Simulation summary

SeTeTi3 (Cmcm, No. 63)
functional: HSE12
remark: doubtful: it includes the strain energy of another functional's geometry
energy of mixing from Ti3Te2 and Ti3Se2 in the I4/mmm structure: 5.057 meV/atom